Task: estimate the RPBE result for the TlAg3Mg4 (001) surface (P4/mmm) (remark: relaxed again to a volume 8% larger than its try's).
Answer: E_ads(H) from RPBE 0.034 eV, ΔE_CO* (RPBE) -0.38 eV and RPBE adsorption energy of H relative to that of CO 0.42 eV

Task: estimate the RPBE result for the AlZnPt2 (110) surface (Fm-3m) (slab: large).
Answer: E_ads(H) from RPBE -0.09 eV, ΔE_CO* (RPBE) -0.703 eV and RPBE adsorption energy of H relative to that of CO 0.61 eV

Q: What does RPBE give for the CoMn3B4 (012) surface (Pm)?
A: The E_ads(H) from RPBE is -0.43 eV, the ΔE_OH* (RPBE) is -0.56 eV and the RPBE adsorption energy of H relative to that of OH is 0.13 eV.

Q: What does RPBE give for the ZrHfC (100) surface (C2/m)?
A: The E_ads(H) from RPBE is -1.27 eV.